Simulation summary

Q: What does SOGGA11 give for Hf2TiSnZn2N2 (space group Amm2) (remark: doubtful: the cell and its end members may not have kept one structure)?
A: The ΔE_mix vs. Cmcm HfTiZnN and Cmcm HfSnZnN is 233.2 meV atom⁻¹.